First-principles data

ωB97M-V//ωB97X-D3(BJ) gives gaseous AsMe2(tBu) (name: (tert-butyl)dimethylarsine) a As 4p share of the orbital emptied by vertical ionization of 61 %, a C 2p share of the orbital emptied by vertical ionization of 18 %, a As 4s share of the orbital emptied by vertical ionization of 11 %, a H 1s share of the orbital emptied by vertical ionization of 8 % and a root-mean-square radius of the orbital emptied by vertical ionization of 1.8 Å.